Computed values

| compound | system | theory | remark | vertical transition level for charge +1 to 0 above the VBM of 4H-SiC [eV] | ionic relaxation energy in charge state 0 after a vertical transition from charge state +1 [eV] | vertical transition level for charge 0 to +1 above the VBM of 4H-SiC [eV] | ionic relaxation energy in charge state +1 after a vertical transition from charge state 0 [eV] | mass-weighted displacement ΔQ between charge states +1 and 0 [amu^½ Å] |
|---|---|---|---|---|---|---|---|---|
| interstitial C near the interface of nitrided SiO2 on the polar faces of 4H-SiC | 2.2 Å into the amorphous SiO2 from interface 2, the C face, (000-1), of 4H-SiC against nitrided SiO2, bonded to 1 O + 1 Si at charge +2, bonded to 1 O + 2 Si at charge -2 | HSE06 | one site in one model; a metastable level; includes a wider rearrangement of the stack; this method missed its lab check | 1.42 | 0.98 | -0.03 | 0.47 | 1.5 |